GaIBr2Cl2 [P2/c, monoclinic]
functional: rev-vdW-DF2
net magnetization: 0.00 Bohr magnetons per atom